Task: estimate the r2SCAN+rVV10 result for the clean Ru(10-10) surface after uptake of 8.7 N atoms/nm² (0.92 nm² supercell) (remark: from a provisional projection; r2SCAN+rVV10's magnetism here may be an artefact).
Answer: mean N-Ru ICOHP for added N bonded to 3 Ru -5.02 eV and ICOBI bond index of the N–Ru bonds, averaged over added N with Ru coordination number 3 0.74